First-principles data

| Formula | Case | Theory | Remark | Result |
|---|---|---|---|---|
| clean Mo(110) | reaction Ru(EtCp)2 → C14H17Ru* + H* (by C-H scission; Ru(EtCp)2 = bis(ethylcyclopentadienyl)ruthenium) at a full inhibitor layer of acetylacetone (enol) (bound by Hacac → C5H7O2* + ½ H2; 3.3 per nm²), less one molecule per cell,, 1.54 nm² of surface per supercell | r2SCAN+rVV10 | not checked against measurements | ΔE_rxn (separated reactants → adsorbed products) -0.54 eV |
| the reaction CH3CHCH2* → CH2CHCH2* + H* on Ir(111) | - | RPBE//rev-vdW-DF2 | not checked against measurements | energy change of the surface reaction, each species adsorbed on its own -0.17 eV |
| the reaction Si(CH3)3(N(CH3)2)* → Si(CH3)3* + N(CH3)2* on W(110) | - | rev-vdW-DF2 | not checked against measurements | energy change of the surface reaction, each species adsorbed on its own -1.14 eV |
| reaction Ru(cymene)(tmm)* + O* → Ru(CH2C(CH)CH2)(cymene)* + OH* on Ru(0001) | cymene: p-cymene, tmm: trimethylenemethane | r2SCAN+rVV10//rev-vdW-DF2 | this method puts whole depositions too far uphill | energy change of the surface reaction, each species adsorbed on its own -2.19 eV |
| MoO(OH)Cl2* + H* → MoOCl2* + H2O* on the Mo/N-terminated β-Mo2N(001) surface | - | optB88-vdW//rev-vdW-DF2 | this method puts whole depositions too far uphill | energy change of the surface reaction, each species adsorbed on its own 1.47 eV |
| the reaction cyclo[CCHCHCHCH]* → CHCHCHCHC* on Rh(111) | - | RPBE//rev-vdW-DF2 | not checked against measurements | energy change of the surface reaction, each species adsorbed on its own -0.50 eV |
| bond cleavage in CHCHCHCC* yielding CHCHCH* and C2* on a hexagonal MoSi2(10-11) surface terminated by Si atoms | - | optB88-vdW//rev-vdW-DF2 | not checked against measurements | energy change of the surface reaction, each species adsorbed on its own 0.55 eV |
| SiH3N(CH3)2(a) → N(CH3)2(a) + SiH3(a) at the Si-terminated TaSi2(10-12) surface | - | optB88-vdW//rev-vdW-DF2 | not checked against measurements | energy change of the surface reaction, each species adsorbed on its own -0.37 eV |
| Al(CH3)F(a) → Al(CH3)(a) + F(a) on the Al-terminated (110) face of Al3Ti | - | optB88-vdW//rev-vdW-DF2 | this method puts whole depositions too far uphill | energy change of the surface reaction, each species adsorbed on its own 0.46 eV |
| fluorine-passivated wurtzite ZnO(10-10) with 11.9 fluorine atoms per nm² | ligand transfer F* + Sn(acac)2 → acac* + SnF(acac), which hands acac to a top Zn atom (originally bonded to 4 F and 1 O), periodic surface cell, 1.34 nm² in area | r2SCAN+rVV10 | not checked against measurements; the product has a lower form; the surface is metastable, as it has a lower form | energy of the separated products relative to the separated reactants -0.48 eV; ΔE_des of the gaseous product 2.04 eV |
| amorphous SiO2 surface with an OH density of 4.1 nm⁻² | reaction O-[C3H9Si]* + MoCp2H2 → O-MoH(C5H5)2* + [C3H9Si]H (MoCp2H2 = bis(cyclopentadienyl)dihydridomolybdenum) at a full inhibitor layer of (dimethylamino)trimethylsilane (bound by SiMe3(NMe2) + H* → SiC3H9* + C2H7N; 2.8 per nm²), less one molecule per cell,, 1.45 nm² of surface per supercell | HSE06-D3(BJ)//r2SCAN+rVV10 | not checked against measurements; one patch of a glass that a learned potential made; the slab has a lower form | ΔE_rxn (separated reactants → adsorbed products) 0.83 eV; reaction energy to the fully separated products, referenced to the separated reactants 1.57 eV |
| reaction Cu(dmap)2* → Cu(dmap)* + dmap* on Al-terminated θ-CuAl2(001) | dmap: 1-dimethylamino-2-propoxide | rev-vdW-DF2 | this method puts whole depositions too far uphill | energy change of the surface reaction, each species adsorbed on its own -1.23 eV |
| surface reaction Al(CH2CHCH2)(CH3)2_ads → Al(CH3)2_ads + CH2CHCH2_ads at the Al/Ir-terminated (110) surface of IrAl | - | r2SCAN+rVV10//rev-vdW-DF2 | this method puts whole depositions too far uphill | energy change of the surface reaction, each species adsorbed on its own -0.35 eV |
| Cu2O(100) with 5.6 bridging OH per nm² (a model of copper's native oxide) | reaction MoOCl4 → MoOCl3* + Cl*, 1.43 nm² cell | r2SCAN+rVV10 | not checked against measurements | ΔE_rxn (separated reactants → adsorbed products) -2.33 eV |
| CH2C* dissociation into CH2* and C* on the Co/Si-terminated CoSi(100) surface | - | rev-vdW-DF2 | not checked against measurements; the surface itself rearranges | energy change of the surface reaction, each species adsorbed on its own 1.01 eV |
| the reaction CH3NH2* → CH3NH* + H* on Al/Ni-terminated NiAl(110) | - | optB88-vdW//rev-vdW-DF2 | not checked against measurements | energy change of the surface reaction, each species adsorbed on its own 0.25 eV |